Simulation summary

Hg$_3$AsSe$_4$I in #186 by r2SCAN and r2SCAN+rVV10 → ε(0) 16
alpha-MnO$_2$H, at 600 K by r2SCAN+U → median group velocity of heat-carrying phonons along the direction of lowest thermal conductivity 2.6 km/s, median relaxation time τ of the heat carriers in the most thermally resistive direction 9.7 ps